At the r²SCAN level, a neutral O interstitial in SnPt3SSe7 (P3m1) (48-atom cell, from the pure elements) (remark: doubtful: it includes the strain energy of another functional's geometry) shows a formation energy of -0.29 eV.
At the SevenNet-l3i5 (machine-learned potential) level, V_O× (site 3 of 4) in Ti₃GeO₈ (P2, #3) (24-atom cell, chemical potentials of the pure elements) shows a formation energy of 3.67 eV.
At the r²SCAN level, V_Y× in YInSe₂ (R-3m, #166) (28-atom cell, chemical potentials of the pure elements) shows a formation energy of 6.78 eV.
At the MACE-MPA-0 (machine-learned potential) level, a neutral Nb vacancy in Mg4ZrNb3N8 (R-3m) (32-atom cell, from the pure elements) shows a formation energy of 4.42 eV.